{"formula": "Pd2LaBaP2", "sg": "P-3m1, #164", "case": "under 6 GPa pressure", "xc": "PBEsol", "computed VBM–CBM gap [eV]": 0.00}
{"formula": "Ba2NF", "sg": "R-3m, #166", "case": "+2.4% (0001) biaxial strain", "xc": "BLYP", "strain energy per atom [meV atom⁻¹]": 8.866, "average in-plane stress (σxx + σyy)/2 (tensile > 0) [GPa]": 2.353}
{"formula": "N2S3O2", "sg": "C2/c, #15", "xc": "RS-DDH", "computed VBM–CBM gap [eV]": 3.01}
{"formula": "AlAg", "sg": "I4_1/amd, #141", "xc": "r2SCAN", "average DOS within approximately ±0.2 eV of the Fermi level [states/eV per atom]": 0.353, "ħω_p (directional average) [eV]": 8.096, "in-plane Drude plasma frequency [eV]": 8.316, "c-axis Drude plasma frequency [eV]": 7.636, "bulk resistivity × MFP, directional mean [10⁻¹⁶ Ω m²]": 8.624, "basal-plane ρλ [10⁻¹⁶ Ω m²]": 8.330}
{"formula": "ScSbSe", "sg": "P4/nmm, #129", "case": "+1.5% strain applied along the [001] axis", "xc": "WC", "average DOS within approximately ±0.2 eV of the Fermi level [states/eV per atom]": 0.433}
{"formula": "HfCo2Si2", "sg": "I4/mmm, #139", "case": "-1.5% (100) biaxial strain", "xc": "LDA", "average DOS within approximately ±0.2 eV of the Fermi level [states/eV per atom]": 0.542}
{"formula": "KAsTe2", "sg": "R3m", "xc": "DD-r2SCANH", "computed VBM–CBM gap [eV]": 1.12}
{"formula": "SnTiSc2O7", "sg": "Cm, #8", "xc": "rigid-ion Morse (force field)", "remark": "doubtful: it relaxed to a cell whose proportions differ from the given one's by over 8%", "cell volume per atom [Å³/atom]": 14.2}
{"formula": "Be2SnGeBi2As2", "sg": "C2, #5", "xc": "PET-OMAD-S (machine-learned potential)", "remark": "without LO-TO splitting", "ω_max(Γ) [cm^-1]": 487}
{"formula": "RhSc2Mg3", "sg": "P4/mmm, #123", "xc": "MACE-MPA-0 (machine-learned potential)", "elastic stiffness coefficient c44 [GPa]": 35.42, "ν (Hill average)": 0.302, "polycrystalline longitudinal elastic wave velocity vl [km s⁻¹]": 4.940, "S-wave velocity of the polycrystalline material [km s⁻¹]": 2.628, "Debye temperature from elastic constants [K]": 315.5}
{"formula": "MgTi2Pt2", "sg": "Immm", "case": "on the lattice of MgSc2Pt2", "xc": "PBEsol", "average DOS within approximately ±0.2 eV of the Fermi level [states/eV per atom]": 1.061, "spin polarization P close to the Fermi level [%]": 28.36, "maximum spin magnetic moment on a single atom [μB]": 0.291, "ħω_p (directional average) [eV]": 3.459, "bulk resistivity × MFP, directional mean [10⁻¹⁶ Ω m²]": 13.71}
{"formula": "SrCa4CdSe6", "sg": "C2/m", "case": "-3.6% biaxial strain in the (010) plane, other dimensions held", "xc": "PBEsol", "strain energy per atom [meV atom⁻¹]": 28.71, "average in-plane stress (σxx + σyy)/2 (tensile > 0) [GPa]": -5.440}
{"formula": "ZnNiY2", "sg": "P4/mmm, #123", "xc": "LDA", "formation energy from the elements [eV/atom]": -0.38}
{"formula": "PbB2ZrO6", "sg": "R-3", "xc": "r2SCAN", "cell volume per atom [Å³/atom]": 12.4}
{"formula": "Pt4NiPd3Si4", "sg": "I-42m", "xc": "r2SCAN", "lowest Γ-point phonon frequency excluding acoustic modes (imaginary reported as negative) [cm^-1]": 44.72}
{"formula": "Bi6Ag3PtNi2", "sg": "R-3, #148", "case": "+1% biaxial strain in (0001), no Poisson relaxation", "xc": "r2SCAN", "average DOS within approximately ±0.4 eV of the Fermi level [states/eV per atom]": 0.384, "strain energy per atom [meV atom⁻¹]": 2.603, "average in-plane stress (σxx + σyy)/2 (tensile > 0) [GPa]": 1.695}
{"formula": "Mg2BaAs2", "sg": "I4/mmm, #139", "xc": "r2SCAN", "D_calc [g cm⁻³]": 4.308, "mean nearest-neighbor separation [Å]": 2.853, "lattice parameter a [Å]": 4.334, "unit cell dimension c [Å]": 13.78, "mean bond length between the As site and its 4 nearest neighbours [Å]": 2.666}
{"formula": "magnesium gallium oxide", "sg": "Cmcm, #63", "xc": "SG4", "cell volume per atom [Å³/atom]": 9.4}
{"formula": "In2Au4AsBi", "sg": "I4/mmm, #139", "xc": "HSE06", "remark": "doubtful: it relaxed to a cell whose proportions differ from the given one's by over 8%", "formation energy from the elements [eV/atom]": 0.01}
{"formula": "potassium wolframate", "sg": "I-42m, #121", "xc": "HSE06+BSE", "Eb^exc of the direct-exciton ground state [eV]": 3.170, "EX (lowest bright state) [eV]": 3.114, "refractive index n at 589 nm with electron-hole interaction": 1.555}
{"formula": "ZrSSe", "sg": "R-3m, #166", "case": "constrained to the PtSSe lattice", "xc": "r2SCAN+D3(BJ)", "average DOS within approximately ±0.2 eV of the Fermi level [states/eV per atom]": 0.075}
{"formula": "TaNb5Ru2", "sg": "I4/mmm", "xc": "HISS", "computed VBM–CBM gap [eV]": 0.00}
{"formula": "ZnPSe", "sg": "Pmn2_1, #31", "xc": "HSE06", "average DOS within approximately ±0.2 eV of the Fermi level [states/eV per atom]": 0.298}
{"formula": "TaPt2Cu", "sg": "Pmmm", "xc": "EAM (force field)", "lowest Γ-point phonon frequency excluding acoustic modes (imaginary reported as negative) [cm^-1]": 37.93}